Within PBEsol at r2SCAN's lattice, a C interstitial adjacent to an As substitutional in cubic diamond (C) (defect charge -1, Cs point symmetry) (remark: the defect has a further local mode, which wasn't calculated) is found to have a ⟨d(C–C)⟩ over 3 C neighbors of the defect C of 1.365 angstrom.